Calculated properties

Crystal; Symmetry; Theory; Result
TlInGeSe3; P21/m; r2SCAN+rVV10; "electrons per atom (filled shells, Tl 6s) 1.9; band centre from the valence band top (filled shells, Tl 6s) -5.13 eV; electrons per atom (filled shells, Tl 6p) 1.0; electrons per atom (filled shells, In 5s) 1.0; band centre from the valence band top (filled shells, In 5s) -6.34 eV; electrons per atom (filled shells, In 5p) 1.6"
HfFe6Ge6; Immm; r2SCAN; "electrons per atom (filled shells, Ge 4p) 3.0; band centre from the Fermi level (filled shells, Ge 4p) -4.26 eV"
SrRuPF; P4/nmm; r2SCAN; "electrons per atom (filled shells, Ru 4d) 7.6; band centre from the Fermi level (filled shells, Ru 4d) -2.69 eV; electrons per atom (filled shells, P 3p) 3.7; band centre from the Fermi level (filled shells, P 3p) -4.07 eV; electrons per atom (filled shells, F 2p) 5.8; band centre from the Fermi level (filled shells, F 2p) -6.47 eV"
C11H8Cl3HgN3O; P-1; r2SCAN+rVV10; "electrons per atom (filled shells, N 2p) 3.4; band centre from the valence band top (filled shells, N 2p) -5.24 eV; electrons per atom (filled shells, H 1s) 0.6; band centre from the valence band top (filled shells, H 1s) -6.27 eV; electrons per atom (filled shells, Cl 3p) 5.4; band centre from the valence band top (filled shells, Cl 3p) -2.92 eV"
CoCrV4O12; P1; r2SCAN+U; "electrons per atom (filled shells, O 2p) 4.8; band centre from the valence band top (filled shells, O 2p) -4.73 eV"
SrPt3Ga6; P21/m; r2SCAN; "electrons per atom (filled shells, Pt 5d) 9.0; band centre from the Fermi level (filled shells, Pt 5d) -3.85 eV; electrons per atom (filled shells, Ga 4s) 1.2; band centre from the Fermi level (filled shells, Ga 4s) -6.46 eV; electrons per atom (filled shells, Ga 4p) 2.1; band centre from the Fermi level (filled shells, Ga 4p) -3.60 eV"
Ba3Ga2Pb2; Immm; r2SCAN; "electrons per atom (filled shells, Ba 5p) 6.0; band centre from the Fermi level (filled shells, Ba 5p) -14.22 eV; electrons per atom (filled shells, Ga 4s) 1.2; band centre from the Fermi level (filled shells, Ga 4s) -6.28 eV; electrons per atom (filled shells, Ga 4p) 2.5; band centre from the Fermi level (filled shells, Ga 4p) -2.41 eV"
NaPbScF6; P-31c; r2SCAN; "electrons per atom (filled shells, F 2p) 5.6; band centre from the valence band top (filled shells, F 2p) -2.50 eV"
Pt5GaSn; P4/mmm; r2SCAN; "electrons per atom (filled shells, Pt 5d) 9.0; band centre from the Fermi level (filled shells, Pt 5d) -3.19 eV; electrons per atom (filled shells, Ga 4s) 1.2; band centre from the Fermi level (filled shells, Ga 4s) -7.12 eV; electrons per atom (filled shells, Ga 4p) 2.1; band centre from the Fermi level (filled shells, Ga 4p) -4.94 eV"
double perovskite Sr2MgReO6; -; r2SCAN; "electrons per atom (filled shells, Re 5d) 4.1; band centre from the Fermi level (filled shells, Re 5d) -6.50 eV; electrons per atom (filled shells, O 2p) 5.1; band centre from the Fermi level (filled shells, O 2p) -4.66 eV"
YCuGe; P63/mmc; r2SCAN; "electrons per atom (filled shells, Y 4d) 2.0; band centre from the Fermi level (filled shells, Y 4d) -2.81 eV; electrons per atom (filled shells, Cu 3d) 9.7; band centre from the Fermi level (filled shells, Cu 3d) -3.57 eV; electrons per atom (filled shells, Ge 4s) 1.4; band centre from the Fermi level (filled shells, Ge 4s) -9.11 eV"
Co2NbTe3; P21/m; r2SCAN+rVV10; "electrons per atom (filled shells, Te 5p) 4.3; band centre from the Fermi level (filled shells, Te 5p) -3.52 eV"
SbTeCl; P3m1; r2SCAN+rVV10; "electrons per atom (filled shells, Sb 5s) 2.0; band centre from the valence band top (filled shells, Sb 5s) -8.28 eV; electrons per atom (filled shells, Sb 5p) 2.5; electrons per atom (filled shells, Te 5s) 1.9; band centre from the valence band top (filled shells, Te 5s) -10.82 eV; electrons per atom (filled shells, Te 5p) 4.1"
LaRu2PN; Cmcm; r2SCAN; "electrons per atom (filled shells, La 5d) 1.9; band centre from the Fermi level (filled shells, La 5d) -3.30 eV; electrons per atom (filled shells, La 4f) 0.2; band centre from the Fermi level (filled shells, La 4f) -2.26 eV; electrons per atom (filled shells, Ru 4d) 7.1; band centre from the Fermi level (filled shells, Ru 4d) -3.13 eV"
Rb5SI2Br; Cmcm; r2SCAN+rVV10; "electrons per atom (filled shells, Br 4p) 5.8; band centre from the valence band top (filled shells, Br 4p) -2.71 eV"
HfMn6Sn6; P6/mmm; r2SCAN; "electrons per atom (filled shells, Hf 5d) 3.2; band centre from the Fermi level (filled shells, Hf 5d) -2.01 eV; electrons per atom (filled shells, Mn 3d) 5.7; band centre from the Fermi level (filled shells, Mn 3d) -2.72 eV; electrons per atom (filled shells, Sn 5s) 1.5; band centre from the Fermi level (filled shells, Sn 5s) -7.78 eV"
SrCdInGa2; I-4m2; r2SCAN; "electrons per atom (filled shells, Ga 4s) 1.2; band centre from the Fermi level (filled shells, Ga 4s) -6.70 eV; electrons per atom (filled shells, Ga 4p) 2.8; band centre from the Fermi level (filled shells, Ga 4p) -2.70 eV"
Ba2AgAu6Si; R-3m; r2SCAN; "electrons per atom (filled shells, Ba 5p) 6.0; band centre from the Fermi level (filled shells, Ba 5p) -14.34 eV; electrons per atom (filled shells, Ag 4d) 9.8; band centre from the Fermi level (filled shells, Ag 4d) -4.92 eV; electrons per atom (filled shells, Au 5d) 9.7; band centre from the Fermi level (filled shells, Au 5d) -4.76 eV"
YMg8Zn4; I4/mmm; r2SCAN; "electrons per atom (filled shells, Y 4d) 3.0; band centre from the Fermi level (filled shells, Y 4d) -1.36 eV; electrons per atom (filled shells, Zn 3d) 10; band centre from the Fermi level (filled shells, Zn 3d) -7.59 eV"
Cs2PdF6; Fm-3m; r2SCAN; "electrons per atom (filled shells, Cs 5p) 6.0; band centre from the valence band top (filled shells, Cs 5p) -4.86 eV; electrons per atom (filled shells, Pd 4d) 7.6; band centre from the valence band top (filled shells, Pd 4d) -3.16 eV; electrons per atom (filled shells, F 2p) 5.6; band centre from the valence band top (filled shells, F 2p) -2.30 eV"
Hf5Ru6Sb; Immm; r2SCAN; "electrons per atom (filled shells, Sb 5p) 3.2; band centre from the Fermi level (filled shells, Sb 5p) -5.58 eV"
Co3NiAlGe3; R3; r2SCAN; "electrons per atom (filled shells, Ge 4s) 1.4; band centre from the Fermi level (filled shells, Ge 4s) -9.53 eV; electrons per atom (filled shells, Ge 4p) 2.9; band centre from the Fermi level (filled shells, Ge 4p) -4.76 eV"
LiNiZnGa; F-43m; r2SCAN; "electrons per atom (filled shells, Ni 3d) 9.0; band centre from the Fermi level (filled shells, Ni 3d) -1.88 eV; electrons per atom (filled shells, Zn 3d) 10; band centre from the Fermi level (filled shells, Zn 3d) -7.48 eV; electrons per atom (filled shells, Ga 4s) 1.4; band centre from the Fermi level (filled shells, Ga 4s) -6.92 eV"
Y2Ni3GaSi4; P-4m2; r2SCAN; "electrons per atom (filled shells, Ga 4p) 2.4; band centre from the Fermi level (filled shells, Ga 4p) -4.88 eV; electrons per atom (filled shells, Si 3p) 3.0; band centre from the Fermi level (filled shells, Si 3p) -3.93 eV"